First-principles data

compound & space group & case & theory & remark & substitution energy E_sub [eV] \\
\hline
In2Sc3N5 & R-3m & substitutional Al impurity at the In site, 1 out of 6 & DFT-LDA & - & -2.59 \\
Pt3TiSi4 & Pm & substitutional Ga impurity at the Si site (site 2 of 4), 1 out of 16 & DFT (PBE) & - & 0.05 \\
Si6GeSn5 & P3m1 & substitutional Mg impurity at the Sn site (site 5 of 5), 1 out of 15 & DFT (PBE) & doubtful & 1.06 \\
Pt3Cd & Pm-3m & Ga substituting for Cd, 1 in 8 & r2SCAN meta-GGA & - & -0.78 \\
VTi2HfO8 & Cmm2 & substitutional Ga impurity at the Ti site (site 2 of 2), 1 out of 4 & r2SCAN meta-GGA & - & 3.94 \\
Ni3CoSi8 & Pmmm & substitutional Zn impurity at the Ni site (site 2 of 2), 1 out of 6 & PET-OMat-S (machine-learned potential) & - & 2.96 \\
GaIn3GeTe5 & C2 & substitutional P impurity at the Te site (site 5 of 5), 1 out of 15 & DFT (PBEsol) & - & 0.55 \\
MgZnSnO4 & Imma & Al substituting for Sn, 1 in 4 & PET-OMat-S (machine-learned potential) & - & -1.88 \\
InGaSe2 & - & Zn substituting for In in a sheet, 1 in 8 & MACE-MPA-0 (machine-learned potential) & - & 0.09 \\
Al3AgLa & I4mm & substitutional Sn impurity at the Al site (5-fold site), 1 out of 27 & MACE-MPA-0 (machine-learned potential) & - & 0.00 \\
Nb2LiNaO6 & R3 & substitutional Hg impurity at the Na site, 1 out of 4 & PET-OMat-S (machine-learned potential) & - & 4.09 \\
PdCoSi & P-62m & substitutional As impurity at the Si site (next to 6 Co and 3 Pd), 1 out of 9 & DFT (PBEsol) & - & 0.79 \\
Zr2Ge2PCl & P4mm & substitutional N impurity at the P site, 1 out of 4 & AM05 & doubtful: it includes the strain energy of another functional's geometry & 1.57 \\
InTe & - & substitutional Zn impurity at the In site in a sheet, 1 out of 18 & PET-OMat-S (machine-learned potential) & - & 0.31 \\
Janus SnSSe & P3m1 & substitutional Br impurity at the S site, 1 out of 9 & MACE-MPA-0+D3(BJ) (machine-learned potential) & - & -0.44 \\
Pb5S2Se3 & C2/m & substitutional Al impurity at the Pb site (next to 3 S and 3 Se), 1 out of 15 & PET-OMat-S (machine-learned potential) & - & -0.04 \\
willemite-II Si3N4 & - & substitutional O impurity at the N site, 1 out of 16 & MACE-MPA-0 (machine-learned potential) & - & -1.92 \\
Si4GeC3 & Cmm2 & substitutional Bi impurity at the Ge site, biaxially strained by -3% in the ordered crystal's own (110) plane, 1 out of 4 & DFT (PBE) & doubtful & 3.22 \\
rock-salt ZrN & Fm-3m & Hf substituting for Zr, 1 in 16 & DFT (PBEsol) & doubtful & 0.07 \\
Al3As2Sb & I-4m2 & Sn substituting for Sb, 1 in 5 & DFT (PBE) & - & 1.35 \\
PdS2 & Pbca & substitutional Rh impurity at the Pd site, 1 out of 8 & MACE-MPA-0 (machine-learned potential) & doubtful: it includes the strain energy of another functional's geometry & 0.05 \\
Ti2HfBa3O9 & Cmm2 & substitutional F impurity at the O site (next to 2 Hf), 1 out of 18 & BLYP & doubtful: it includes the strain energy of another functional's geometry & 0.37 \\
orthorhombic FeSe2 & - & substitutional Ir impurity at the Fe site, 1 out of 8 & DFT (PBE) & doubtful: it includes the strain energy of another functional's geometry & 0.25 \\
Ga3In3PAs5 & R3 & substitutional Cd impurity at the In site (site 3 of 3), 1 out of 12 & r2SCAN meta-GGA & doubtful: it includes the strain energy of another functional's geometry & 0.89 \\